1. CaPdIn in No. 189: r²SCAN+rVV10, from the optical spectrum plasma frequency of the conduction electrons 4.56 eV
2. Ca2AlTiO5 in No. 46: r²SCAN, from the optical spectrum plasma frequency of the conduction electrons 2.02 eV
3. Hf4CoGa in P4/mcc: r²SCAN, from the optical spectrum plasma frequency of the conduction electrons 2.81 eV
4. TmTaC2 in No. 166: r²SCAN, from the optical spectrum plasma frequency of the conduction electrons 3.46 eV
5. Zr3SiN in No. 63, wavelength: 633, thickness: 10: r²SCAN, from the optical spectrum plasma frequency of the conduction electrons 3.32 eV
6. Au2InTe3 in Cc: r²SCAN, from the optical spectrum plasma frequency of the conduction electrons 2.87 eV
7. ErOsGa3 in Pm-3m: r²SCAN, from the optical spectrum plasma frequency of the conduction electrons 3.62 eV
8. Sc5GeTe5 in C2/m: r²SCAN, from the optical spectrum plasma frequency of the conduction electrons 2.62 eV
9. HoNiC2 in Amm2: r²SCAN, from the optical spectrum plasma frequency of the conduction electrons 3.27 eV
10. La4Cu5Sb8 in No. 99: r²SCAN, from the optical spectrum plasma frequency of the conduction electrons 4.42 eV
11. Y4P3S in No. 139: r²SCAN+rVV10, from the optical spectrum plasma frequency of the conduction electrons 3.95 eV
12. Hf3AlC2 MAX phase: r²SCAN+rVV10, from the optical spectrum plasma frequency of the conduction electrons 3.71 eV
13. LiY4Al3 in No. 229: r²SCAN, from the optical spectrum plasma frequency of the conduction electrons 3.64 eV
14. LaB2C2 in No. 127: r²SCAN, from the optical spectrum plasma frequency of the conduction electrons 4.70 eV
15. Ni8Ge2B3 in No. 59: r²SCAN+rVV10, from the optical spectrum plasma frequency of the conduction electrons 2.85 eV
16. Ca5CuSi3 in No. 193: r²SCAN, from the optical spectrum plasma frequency of the conduction electrons 2.10 eV
17. TiW in No. 65, wavelength: 555, thickness: 200: PBEsol, from the optical spectrum plasma frequency of the conduction electrons 7.10 eV
18. Sc4PSe3 in No. 65, wavelength: 633, thickness: 10: PBEsol, from the optical spectrum plasma frequency of the conduction electrons 3.92 eV
19. scandium monotelluride in No. 194: r²SCAN, from the optical spectrum plasma frequency of the conduction electrons 2.33 eV
20. PrFeCo4 in No. 187: r²SCAN, from the optical spectrum plasma frequency of the conduction electrons 3.75 eV
21. Ba3GaO in No. 221: r²SCAN+rVV10, from the optical spectrum plasma frequency of the conduction electrons 2.91 eV
22. Y3Cu4Si4 in No. 71: r²SCAN, from the optical spectrum plasma frequency of the conduction electrons 3.14 eV
23. Ho4Ir3 in No. 166: r²SCAN+D4, from the optical spectrum plasma frequency of the conduction electrons 4.00 eV
24. La6Rh3Pd in No. 11: r²SCAN, from the optical spectrum plasma frequency of the conduction electrons 1.88 eV
25. HgSbAs in No. 160: r²SCAN, from the optical spectrum plasma frequency of the conduction electrons 2.24 eV
26. Hf2ZrCo2Si3 in Cmcm: r²SCAN, from the optical spectrum plasma frequency of the conduction electrons 2.78 eV
27. CuRuO4 in No. 30: r²SCAN, from the optical spectrum plasma frequency of the conduction electrons 1.88 eV
28. ScNi in No. 221: r²SCAN, from the optical spectrum plasma frequency of the conduction electrons 6.58 eV
29. CaMg4Au2 in No. 136: r²SCAN, from the optical spectrum plasma frequency of the conduction electrons 5.03 eV
30. Ba5CdAl5 in No. 187: r²SCAN, from the optical spectrum plasma frequency of the conduction electrons 2.15 eV
31. Th4Ge3S in I4/mmm: r²SCAN, from the optical spectrum plasma frequency of the conduction electrons 3.46 eV
32. Zr4Os2N in No. 227: r²SCAN, from the optical spectrum plasma frequency of the conduction electrons 1.64 eV